Computed values

With HISS, we obtain for H-phase Ti₂AlN (-1% uniaxial strain parallel to [11̄00]) a calculated bandgap energy of 0.00 eV. As measured, unstrained Ti2AlN (MAX phase, P63/mmc) has a band gap of 0 eV (a metal, no gap). Calculations on LiAgB2Te4 (space group I-4) with DFT-PBEsol yield a calculated bandgap energy of 1.36 eV. With HSE06+D3(BJ), we obtain for Zr₃PtSe₈ (space group P3̄m1) (remark: doubtful: the gap is so narrow that the bands may be crossed or inverted) a calculated bandgap energy of 0.09 eV. Calculations on GaAl₃N₂P₂ (space group P3m1) ((0001) plane strained biaxially by +1.5%) with DFT-HSE06 yield a calculated bandgap energy of 0.27 eV.